crystal & symmetry & system & functional & remark & result \\
\hline
OH-covered monoclinic HfO2(-111) (2.3 terminal OH nm⁻², 2.3 bridging OH nm⁻²) & - & band of the Hf-O stretch of OH bonded to Hf (mixed with the torsion of OH bonded to Hf; one mode per cell) at the reacting site after the step (O)2HfCl2* + H2O → (O)2HfCl(OH)* + HCl (earlier: HfCl4 binds at O-H and loses Cl as HCl, then the grafted group loses Cl as HCl to another O-H), supercell cross-section 1.3 nm² & rev-vdW-DF2 & the product may have lower forms & average interatomic distance in the bonds that stretch 2.045 Å \\
cyclo[C(CF3)CHC(CF3)OSiHO]* on Ir(211) & - & - & r2SCAN+rVV10//rev-vdW-DF2 & the same calculation in rev-vdW-DF2 missed its lab check & E_f vs. HF(g), CH4(g), H2O(g), SiH4(g) and H2(g) 4.91 eV \\
AlN & - & Mo_i, neutral defects, 1 × 10²⁰ cm⁻³, 300 K, RTA & r2SCAN + T-matrix and Boltzmann transport & this method missed its lab check & ν at 50% cumulative κL 3.0 THz; MFP below which phonons contribute 50% of the lattice thermal conductivity 430 nm \\
the gas-phase oxidative addition Pt(acac)2 + H2O → PtH(acac)2(OH) & - & acac: acetylacetonate & ωB97M-V//ωB97X-D3(BJ) & this method missed its lab check on activation energies & 298 K activation enthalpy for the singlet channel measured from the separated-reactant asymptote 200.3 kJ/mol \\
hydrogen loss from adsorbed SiHBr (SiHBr* → SiBr* + H*) on the Si/Ti-terminated C54-TiSi2(131) slab with bulk axes a < b < c & - & - & rev-vdW-DF2 & not checked against measurements & reaction energy E_rxn, non-interacting separate adsorbates 0.71 eV \\
reaction Mo((CH3)3CN)2(N(CH3)2)2* → Mo((CH3)3CN)2(N(CH3)2)* + N(CH3)2* on Mo(111) & - & - & optB88-vdW//rev-vdW-DF2 & the same calculation in rev-vdW-DF2 missed its lab check & activation barrier relative to the adsorbed reactant 0.11 eV; TS energy vs. gas-phase reactant -4.57 eV \\
W(110)/a-HfO2/W(110) & - & mean line of the regular W atoms inside the electrode in a stack & PBEsol ΔSCF on r2SCAN geometries & one small model of the interface; the stack has a lower, rebuilt form & EB(W 4f7/2) relative to EF, calibrated to one measured peak 31.14 eV \\
single Co atom on free-standing ML 1H-MoSe2 with a pair of nearest-neighbour vacant Se columns & - & - & HSE06+rVV10 on r2SCAN+rVV10 geometries & not checked against measurements; assumes that the spin changes freely; leaving the opening costs more & out-of-plane migration barrier through the layer from the landing site 1.85 eV; barrier to cross the sheet from its most stable binding site 1.67 eV \\
ion-pair production in the gas phase (e + TiI4 → TiI3⁺ + I⁻ + e) & - & - & B2GP-PLYP-D3(BJ)//ωB97X-D3(BJ) & not checked against measurements & minimum energy thermochemically required for the reaction at 0 K 7.82 eV \\
gas-phase oxidative addition Pt(CH3)2(cod) + HI → PtH(CH3)2(cod)I & - & cod: 1,5-cyclooctadiene & transition-state theory with Eckart tunneling on PBE0-D3(BJ)//ωB97X-D3(BJ) & the same calculation in ωB97M-V missed its lab check on rates; may be far slower at low pressure & log₁₀[k∞(100 °C)/(cm³ molec⁻¹ s⁻¹)] -19.1; log₁₀[k∞(200 °C)/(cm³ molec⁻¹ s⁻¹)] -18.1; log₁₀[k∞(300 °C)/(cm³ molec⁻¹ s⁻¹)] -17.4; log₁₀[k∞(400 °C)/(cm³ molec⁻¹ s⁻¹)] -16.8 \\
single copper adatom on bare TiN(111) ending in Ti & - & - & r2SCAN+rVV10 & this method missed its lab check on barriers; the program warned about an electronic state; the slab's magnetism may be an artefact & adatom migration barrier for hopping in the most favorable direction 0.109 eV \\
gas-phase negative-ion formation process SeH + e⁻ → H + Se⁻ & - & - & CCSD(T)//ωB97X-D3(BJ) & not checked against measurements & minimum energy thermochemically required for the reaction at 0 K 1.21 eV \\
rutile SnO2 & P42/mnm & Al on Sn's site next to F on O's site, in its lowest form at each charge & HSE & the supercell may bias an open shell's anisotropy; not checked against measurements & formation energy change ΔE_form at the VBM for defect charge +1 and a -1.5% hydrostatic change in cell volume -120 meV; formation energy change ΔE_form at the VBM for defect charge +1 and a +1.5% hydrostatic change in cell volume 107 meV; strain-induced shift in formation energy under -2% in-plane biaxial strain on (001), q = +1, EF = E_VBM -180 meV; strain-induced shift in formation energy under +2% in-plane biaxial strain on (001), q = +1, EF = E_VBM 91 meV; ΔEf (q = +1, EF = E_VBM) at -1% strain under uniaxial stress along [100] -18 meV; ΔEf (q = +1, EF = E_VBM) at +1% strain under uniaxial stress along [100] 11 meV \\
monoclinic (P21/c) HfO2 with Al on 12.5% of the cation sites, Ge on 6.25% of the cation sites and compensating vacancies on 3.12% of the O sites & - & stress-free, one quasi-random Hf26Al4Ge2O62 cell & r2SCAN+rVV10 & - & mean Born effective charge on Al atoms 3.28 e; mean Born effective charge on Hf atoms 5.04 e; mean Born effective charge on Ge atoms 4.09 e; mean Born effective charge on O atoms -2.46 e \\
aqueous conversion of [TiO(C3H2O4)(OH)2]²⁻ (distorted square pyramidal, singlet, ligand bound by 2 carboxyl O) to [Ti(C3H2O4)(OH)4]²⁻ (trigonal bipyramidal, singlet, ligand bound by 1 carboxyl O) & - & balanced by liquid water; ligand, in any protonation state: malonate & LC-ωPBE-D3(BJ)/SMD//B3LYP-D4 with no outer waters & not checked against measurements & standard free energy change ΔG° at 25 °C 29.6 kJ/mol \\
monoclinic ZrO2 & - & H_i, charge 0, spin 1/2, about C1 symmetry, nucleus: Zr with 7 O at 2.05 to 2.29 Å, 3.32 Å from the atom with the most spin & HSE & hardly checked against measurements for such a metal; this charge is never the stable one; much of the isotropic part may be the PAW potential's error; the isotropic part is numerically unsure by about 3 MHz; the orbital term is left out, and may be large; the isotropic part lacks core polarization & smallest-magnitude principal value of the ⁹¹Zr hyperfine tensor 5.93 MHz; intermediate-magnitude principal value of the ⁹¹Zr hyperfine tensor 9.67 MHz; ⁹¹Zr hyperfine interaction tensor eigenvalue of greatest magnitude 11.7 MHz \\